{"formula": "RhCl(PF3)2 on Rh(111) with 12.7 preadsorbed H atoms per nm²", "case": "periodic surface cell of 1.57 square nanometres", "xc": "rev-vdW-DF2", "q_Bader(ads) [e]": -0.21, "Δφ on adsorption [eV]": 0.15, "highest-frequency harmonic mode of the adsorbate [cm^-1]": 852}